{"compound": "tetragonal AlPt7Ca2As3", "space_group": "I-4m2, tetragonal", "method": "DFT (r2SCAN)", "average partial charge on calcium by Bader partitioning [e]": 1.46, "average partial charge on platinum by Bader partitioning [e]": -0.69, "average partial charge on aluminum by Bader partitioning [e]": 2.11, "average partial charge on arsenic by Bader partitioning [e]": -0.06}
{"compound": "triclinic C17H14N2O", "space_group": "P-1, triclinic", "method": "r2SCAN+rVV10", "average partial charge on carbon by Bader partitioning [e]": 0.17, "average partial charge on hydrogen by Bader partitioning [e]": 0.06, "average partial charge on oxygen by Bader partitioning [e]": -1.16, "average partial charge on nitrogen by Bader partitioning [e]": -1.34}
{"compound": "rhombohedral V2PbSr2O8", "space_group": "R3m, rhombohedral", "method": "DFT (r2SCAN)", "average partial charge on strontium by Bader partitioning [e]": 1.68, "average partial charge on lead by Bader partitioning [e]": 1.49, "average partial charge on vanadium by Bader partitioning [e]": 2.23, "average partial charge on oxygen by Bader partitioning [e]": -1.16}
{"compound": "rhombohedral Al2HgSrBr8", "space_group": "R-3, rhombohedral", "method": "r2SCAN+rVV10", "average partial charge on strontium by Bader partitioning [e]": 1.62, "average partial charge on mercury by Bader partitioning [e]": 0.00, "average partial charge on aluminum by Bader partitioning [e]": 2.36, "average partial charge on bromine by Bader partitioning [e]": -0.79}
{"compound": "Eu2PdAuIn4", "space_group": "Amm2", "method": "DFT (r2SCAN)", "average partial charge on europium by Bader partitioning [e]": 1.28, "average partial charge on palladium by Bader partitioning [e]": -1.07, "average partial charge on gold by Bader partitioning [e]": -1.31, "average partial charge on indium by Bader partitioning [e]": -0.05}
{"compound": "tetragonal Zn8Ni4Sr", "space_group": "I4/mmm, tetragonal", "method": "DFT (r2SCAN)", "average partial charge on strontium by Bader partitioning [e]": 1.31, "average partial charge on nickel by Bader partitioning [e]": -0.40, "average partial charge on zinc by Bader partitioning [e]": 0.04}
{"compound": "rhombohedral Ti5N3H2", "space_group": "R-3m, rhombohedral", "method": "DFT (r2SCAN)", "average partial charge on titanium by Bader partitioning [e]": 1.48, "average partial charge on nitrogen by Bader partitioning [e]": -1.89, "average partial charge on hydrogen by Bader partitioning [e]": -0.88}
{"compound": "trigonal Eu2CN2F2", "space_group": "P-3m1, trigonal", "method": "DFT (r2SCAN)", "average partial charge on europium by Bader partitioning [e]": 1.66, "average partial charge on carbon by Bader partitioning [e]": 1.67, "average partial charge on nitrogen by Bader partitioning [e]": -1.65, "average partial charge on fluorine by Bader partitioning [e]": -0.85}
{"compound": "Ca2Rh4PtSb3", "space_group": "P-4m2", "method": "DFT (r2SCAN)", "average partial charge on calcium by Bader partitioning [e]": 1.45, "average partial charge on rhodium by Bader partitioning [e]": -0.67, "average partial charge on platinum by Bader partitioning [e]": -0.70, "average partial charge on antimony by Bader partitioning [e]": 0.16}
{"compound": "tetragonal ZnSr2Ba", "space_group": "P4mm, tetragonal", "method": "DFT (r2SCAN)", "average partial charge on barium by Bader partitioning [e]": 0.82, "average partial charge on strontium by Bader partitioning [e]": 0.41, "average partial charge on zinc by Bader partitioning [e]": -1.63}
{"compound": "orthorhombic SnAg2BaTe4", "space_group": "I222, orthorhombic", "method": "r2SCAN+rVV10", "average partial charge on silver by Bader partitioning [e]": 0.14, "average partial charge on barium by Bader partitioning [e]": 1.45, "average partial charge on tin by Bader partitioning [e]": 0.81, "average partial charge on tellurium by Bader partitioning [e]": -0.63}
{"compound": "tetragonal SnZnMg30O32", "space_group": "P4/mmm, tetragonal", "method": "DFT (r2SCAN)", "average partial charge on magnesium by Bader partitioning [e]": 1.74, "average partial charge on zinc by Bader partitioning [e]": 1.28, "average partial charge on tin by Bader partitioning [e]": 1.38, "average partial charge on oxygen by Bader partitioning [e]": -1.72}
{"compound": "Y2Rh6BC", "space_group": "Fm-3m", "method": "DFT (r2SCAN)", "average partial charge on yttrium by Bader partitioning [e]": 1.76, "average partial charge on rhodium by Bader partitioning [e]": -0.44, "average partial charge on boron by Bader partitioning [e]": -0.15, "average partial charge on carbon by Bader partitioning [e]": -0.75}
{"compound": "hexagonal Pt3Pd2Eu", "space_group": "P6/mmm, hexagonal", "method": "DFT (r2SCAN)", "average partial charge on europium by Bader partitioning [e]": 1.55, "average partial charge on palladium by Bader partitioning [e]": -0.16, "average partial charge on platinum by Bader partitioning [e]": -0.41}
{"compound": "triclinic C24H34Cl2N4NiO4P2S4", "space_group": "P-1, triclinic", "method": "r2SCAN+rVV10", "average partial charge on nitrogen by Bader partitioning [e]": -1.49, "average partial charge on hydrogen by Bader partitioning [e]": 0.07, "average partial charge on nickel by Bader partitioning [e]": 0.76, "average partial charge on carbon by Bader partitioning [e]": 0.18, "average partial charge on phosphorus by Bader partitioning [e]": 3.34, "average partial charge on oxygen by Bader partitioning [e]": -1.37}
{"compound": "PdPtAu", "space_group": "P3m1", "method": "DFT (r2SCAN)", "average partial charge on palladium by Bader partitioning [e]": 0.09, "average partial charge on platinum by Bader partitioning [e]": -0.08, "average partial charge on gold by Bader partitioning [e]": 0.00}
{"compound": "β-lithium stannate", "method": "DFT (r2SCAN)", "average partial charge on lithium by Bader partitioning [e]": 0.91, "average partial charge on tin by Bader partitioning [e]": 2.49, "average partial charge on oxygen by Bader partitioning [e]": -1.44}
{"compound": "Np2Au3Al4Si2", "space_group": "Cmmm", "method": "DFT (r2SCAN)", "average partial charge on neptunium by Bader partitioning [e]": 1.49, "average partial charge on gold by Bader partitioning [e]": -3.05, "average partial charge on aluminum by Bader partitioning [e]": 1.82, "average partial charge on silicon by Bader partitioning [e]": -0.54}
{"compound": "RhPt3Si4", "space_group": "Pm", "method": "DFT (r2SCAN)", "average partial charge on rhodium by Bader partitioning [e]": -0.77, "average partial charge on platinum by Bader partitioning [e]": -1.20, "average partial charge on silicon by Bader partitioning [e]": 1.09}
{"compound": "monoclinic rhodium(III) iodide (RhI3)", "space_group": "C2/m, monoclinic", "method": "r2SCAN+rVV10", "average partial charge on rhodium by Bader partitioning [e]": 0.29, "average partial charge on iodine by Bader partitioning [e]": -0.10}
{"compound": "cubic AlCu2Mg3", "space_group": "Fd-3m, cubic", "method": "DFT (r2SCAN)", "average partial charge on magnesium by Bader partitioning [e]": 1.40, "average partial charge on copper by Bader partitioning [e]": -2.48, "average partial charge on aluminum by Bader partitioning [e]": 0.74}
{"compound": "orthorhombic PbMgEu", "space_group": "Pnma, orthorhombic", "method": "DFT (r2SCAN)", "average partial charge on europium by Bader partitioning [e]": 1.20, "average partial charge on magnesium by Bader partitioning [e]": 1.35, "average partial charge on lead by Bader partitioning [e]": -2.55}
{"compound": "BaTa2Nb2O6", "space_group": "P4/mmm", "method": "DFT (r2SCAN)", "average partial charge on barium by Bader partitioning [e]": 1.60, "average partial charge on tantalum by Bader partitioning [e]": 1.99, "average partial charge on niobium by Bader partitioning [e]": 1.22, "average partial charge on oxygen by Bader partitioning [e]": -1.34}
{"compound": "La4AuO7", "space_group": "C2/m", "method": "DFT (r2SCAN)", "average partial charge on lanthanum by Bader partitioning [e]": 2.11, "average partial charge on gold by Bader partitioning [e]": 0.67, "average partial charge on oxygen by Bader partitioning [e]": -1.30}
{"compound": "LaCoRhSn2", "space_group": "P4/nmm", "method": "DFT (r2SCAN)", "average partial charge on lanthanum by Bader partitioning [e]": 1.55, "average partial charge on cobalt by Bader partitioning [e]": -0.56, "average partial charge on rhodium by Bader partitioning [e]": -0.80, "average partial charge on tin by Bader partitioning [e]": -0.10}
{"compound": "trigonal EuPb2S3", "space_group": "P-3m1, trigonal", "method": "r2SCAN+rVV10", "average partial charge on lead by Bader partitioning [e]": 1.05, "average partial charge on europium by Bader partitioning [e]": 1.50, "average partial charge on sulfur by Bader partitioning [e]": -1.20}
{"compound": "orthorhombic Ir5Ce2B4", "space_group": "Fmmm, orthorhombic", "method": "DFT (r2SCAN)", "average partial charge on cerium by Bader partitioning [e]": 1.57, "average partial charge on iridium by Bader partitioning [e]": -0.66, "average partial charge on boron by Bader partitioning [e]": 0.04}
{"compound": "cubic Cr4AlAuS8", "space_group": "F-43m, cubic", "method": "DFT (r2SCAN)", "average partial charge on gold by Bader partitioning [e]": 0.24, "average partial charge on aluminum by Bader partitioning [e]": 2.33, "average partial charge on chromium by Bader partitioning [e]": 1.40, "average partial charge on sulfur by Bader partitioning [e]": -1.02}
{"compound": "monoclinic terbium calcium oxyborate (Ca4TbO(BO3)3)", "space_group": "Cm, monoclinic", "method": "DFT (r2SCAN)", "average partial charge on calcium by Bader partitioning [e]": 1.61, "average partial charge on terbium by Bader partitioning [e]": 2.23, "average partial charge on boron by Bader partitioning [e]": 2.40, "average partial charge on oxygen by Bader partitioning [e]": -1.59}
{"compound": "triclinic W2FeYO8", "space_group": "P-1, triclinic", "method": "r2SCAN+U", "average partial charge on yttrium by Bader partitioning [e]": 2.29, "average partial charge on iron by Bader partitioning [e]": 1.52, "average partial charge on tungsten by Bader partitioning [e]": 3.01, "average partial charge on oxygen by Bader partitioning [e]": -1.23}
{"compound": "cubic CdRb2GeCl6", "space_group": "Fm-3m, cubic", "method": "r2SCAN+rVV10", "average partial charge on rubidium by Bader partitioning [e]": 0.89, "average partial charge on cadmium by Bader partitioning [e]": 1.21, "average partial charge on germanium by Bader partitioning [e]": 1.22, "average partial charge on chlorine by Bader partitioning [e]": -0.70}
{"compound": "tetragonal Pd2HfCa", "space_group": "P4/mmm, tetragonal", "method": "DFT (r2SCAN)", "average partial charge on calcium by Bader partitioning [e]": 1.33, "average partial charge on hafnium by Bader partitioning [e]": 1.71, "average partial charge on palladium by Bader partitioning [e]": -1.52}